Calculated properties

Crystal  Symmetry  System  Functional  Remark  Result
Ba₂SrAu₆  P3̄1m  -  r2SCAN+D4  doubtful: the average over energy may be far from the value at the Fermi level itself, and can even change the other way  electronic density of states near the Fermi level (within about 0.4 eV) 0.323 states/eV per atom
WPd₆Zn  P4/mmm  v(Pd)× center (next to 8 Pd, 2 W and 2 Zn), pure-element reservoirs, 32-atom supercell  PET-OMAD-S (machine-learned potential)  -  E_f 2.05 eV